DFT results

[r²SCAN+rVV10] Mn3Ga2Si (Cmmm), in the Mn3Al2Si lattice: magnetic moment per atom = 1.3 μB/atom